First-principles data

## Ni₅Al₃ (1 0 0) surface (Pbam, no. 55), 12.4 Å film
DFT (r2SCAN) results
work function: 4.4 eV

## Mg₃La, (0001) thin film, about 8 Å thick
hybrid DFT (HSE06) results
work function: 3.3 eV

## Pd₂AgCuIn (112̄0) surface (R3m, no. 160), 8.7 Å film
N12 results
remark: doubtful: the cells may differ in a second way, such as a distortion that only some of them made, so their differences needn't come from the stated change
work function: 3.9 eV

## ZrMoS₂Te₂ (Cm, no. 8), two-dimensional (2D) nanosheet, 2 layers
HISS results
remark: doubtful
work function: 6.3 eV

## ZrVSb, (100) thin film, about 8 Å thick (on the ordered crystal's own axes)
DFT (r2SCAN) results
remark: doubtful: the cells may be in different spin or electronic states, so their differences needn't come from the stated change
work function: 4.2 eV

## TiAu₃Zn₂ (1 1 0) surface (P4/mmm, no. 123), 10.8 Å film
WC results
work function: 4.5 eV

## Y₃PtAu₂In₃ (101̄0) surface (P6̄2m, no. 189), 13.3 Å film
hybrid DFT (HSE06) results
work function: 3.5 eV

## PdIn₄ (1 0 1) surface (P4/nbm, no. 125), 6.4 Å film
rMS-RPBEl results
work function: 4.0 eV

## Ti₂PdN (112̄0) surface (R3̄m, no. 166), 4.4 Å film
DFT (PBEsol) results
work function: 3.7 eV

## MgRhCoSi (F-43m), (110) surface, 8.2 Å film
DFT (PBEsol) results
work function: 4.4 eV

## CoPt₂Al₄ (101̄1) surface (R3̄m, no. 166), 10.7 Å film
DFT (PBEsol) results
work function: 4.2 eV

## Fe2Ni7 (P-31m), (0001) surface, 18.1 Å film
DFT (PBEsol) results
work function: 5.1 eV

## La2Pd2Ge, (100) film, about 11 Å thick (on the ordered crystal's own axes)
hybrid DFT (HSE06) results
remark: doubtful
work function: 2.6 eV

## Fe₂CoNi₃ (0 1 0) surface (Cmmm, no. 65), 10.4 Å film
DFT (PBEsol) results
work function: 4.8 eV

## SrAuP (1 0 0) surface (Immm, no. 71), 6.4 Å film
r2SCAN+SOC results
work function: 3.6 eV

## blue gold (AuIn₂), (3 1 1) facet, 7.9 Å film
DFT-LDA results
work function: 4.4 eV

## Pt₂AuGa₂ (1 0 0) surface (P4/mbm, no. 127), 3.7 Å film
DFT-LDA results
work function: 5.0 eV

## CoPt3 (I4/mmm), (100) surface, 5.7 Å film
DFT (r2SCAN) results
work function: 5.3 eV

## Ti2Ni, (101) film, about 14 Å thick ({310} on the underlying cubic axes), with Zr for the outermost Ti
hybrid DFT (HSE06) results
work function: 3.1 eV

## AgIn₂AsSe₂ (1 0 0) surface (I4̄m2, no. 119), 6.4 Å film
WC results
work function: 4.7 eV

## Ca₆Mg₂O (1 1 1) surface (Fm3̄m, no. 225), 11.7 Å film
DFT (PBEsol) results
work function: 3.4 eV

## Ta4Nb3 (R-3m), (0001) surface, 6.6 Å film
hybrid DFT (HSE06) results
work function: 3.7 eV

## Y₅AuTe₄, (001) thin film, about 9 Å thick (on the ordered crystal's own axes)
HISS results
remark: doubtful: this k-mesh is coarse for a metal
work function: 3.1 eV

## V₂SiN₂S₂ (112̄0) surface (P6̄m2, no. 187), 7.5 Å film
DFT (PBEsol) results
work function: 5.4 eV